DFT results

Within PBE+D3(BJ), Mo2SSe3 in P-3m1 (+1.6% biaxial strain in the (0001) plane) is found to have a strain perpendicular to the (0001) plane of -0.616 %.
Within PBE+D3(BJ), Al2SeS in P-6m2 ((0001) in-plane biaxial strain of +1.5%) is found to have a strain perpendicular to the (0001) plane of -0.811 %.
Within PBEsol, LaRh3Ga2 in P6/mmm (+1% biaxial strain in the (0001) plane) is found to have a strain perpendicular to the (0001) plane of -0.938 %.
Within PBE, Sc2SeTe2 in P-6m2 (-2% biaxial strain in the (0001) plane) is found to have a strain perpendicular to the (0001) plane of 0.385 %.